## Au₂Te₂Se in #12
BEEF-vdW results
remark: doubtful: the cells may differ in a second way, such as a distortion that only some of them made, so their differences needn't come from the stated change
E_form: 0.04 eV per atom